| compound | symmetry | expt. | method | result |
|---|---|---|---|---|
| crednerite CuMnO$_2$ | - | density 5.3 g/cm³ (crednerite) | r²SCAN+U | density 5.40 g/cm³; energy above competing phases -20 meV/atom |
| GdNiAl4Ge2 | R-3m | - | r2SCAN meta-GGA | density 5.24 g/cm³; energy above competing phases -46 meV/atom; cohesive energy 4.40 eV/atom; states at Fermi level 0.17 per eV per atom |
| YbPtSi | #62 | - | r2SCAN meta-GGA | density 12.04 g/cm³; energy above competing phases -63 meV/atom; cohesive energy 5.28 eV/atom; states at Fermi level 0.94 per eV per atom |
| Ho$_2$Ni$_2$Al | #71 | - | r2SCAN meta-GGA | density 8.65 g/cm³; energy above competing phases -10 meV/atom; states at Fermi level 0.56 per eV per atom |
| Rb$_2$BaCaF$_6$ | #4 | - | DFT-LDA | density 4.13 g/cm³ |
| trigonal Ca2ErCu3 | P3m1, #156 | - | r2SCAN meta-GGA | density 4.78 g/cm³; energy above competing phases 85 meV/atom; states at Fermi level 0.67 per eV per atom |
| spinel MgIn$_2$O$_4$ | - | - | r2SCAN meta-GGA | density 5.90 g/cm³; energy above competing phases 39 meV/atom; cohesive energy 4.69 eV/atom |
| rhombohedral BaTiO$_3$ | - | BaTiO3 (P4mm): density 5800 kg/m³ (literature input to plate model) | r2SCAN meta-GGA | density 5.94 g/cm³; energy above competing phases -41 meV/atom; cohesive energy 6.46 eV/atom |